otherwise bare Si(001)-2×1 with a single-atomic-layer Ge termination, reaction Cl* + H* → HCl(g) (recombinative desorption) at the two atoms of one dimer (Ge-Cl and Ge-H), 2.36 nm² supercell
functional: transition-state theory on r2SCAN+rVV10
remark: this method missed its lab check on barriers; the products lie above the transition state
log10 of the rate coefficient for crossing the barrier, in s⁻¹, at 400 °C: 1.2
log10 of the rate coefficient for crossing the barrier, in s⁻¹, at 600 °C: 3.9
log10 of the rate coefficient for crossing the barrier, in s⁻¹, at 800 °C: 5.7
log10 of the rate coefficient for crossing the barrier, in s⁻¹, at 1000 °C: 6.9